{"compound": "gas-phase reaction VOCl3 + NH3 → VOCl2(NH2) + HCl", "method": "PBE0-D3(BJ)", "remark": "not checked against measurements; the barrier from the reactants' complex may be much higher", "one-step barrier height in enthalpy at 298 K with respect to the free reactants [kJ mol⁻¹]": 65.2, "activation entropy at 298 K and 1 bar for a single step, relative to separated reactants [J/(mol K)]": -137}
{"compound": "the gas-phase addition MoO2F2 + SiH4 → Mo(SiH3O)(OH)F2", "method": "PW6B95-D3(BJ)//ωB97X-D3(BJ)", "remark": "not checked against measurements", "298 K activation enthalpy for the singlet channel measured from the separated-reactant asymptote [kJ mol⁻¹]": 153.6}
{"compound": "gas-phase reaction SiH2(NMe2)2 + HF → SiHF(NMe2)2 + H2", "method": "CCSD(T)//PBE0-D3(BJ)", "remark": "not checked against measurements; the barrier from the reactants' complex may be much higher", "one-step barrier height in enthalpy at 298 K with respect to the free reactants [kJ mol⁻¹]": 106.4}
{"compound": "gas-phase reaction TiCp2Me2 + HF → TiCp2MeF + CH4", "method": "ωB97M-V//PBE0-D3(BJ)", "remark": "not checked against measurements; the barrier from the reactants' complex may be much higher", "one-step barrier height in enthalpy at 298 K with respect to the free reactants [kJ mol⁻¹]": 32.7, "activation Gibbs energy ΔG‡ at 298 K and 1 bar for a single step, with separated reactants as the zero of energy [kJ mol⁻¹]": 76, "activation Gibbs energy ΔG‡ at 500 K and 1 bar for a single step, with separated reactants as the zero of energy [kJ mol⁻¹]": 106, "activation Gibbs energy ΔG‡ at 700 K and 1 bar for a single step, with separated reactants as the zero of energy [kJ mol⁻¹]": 137}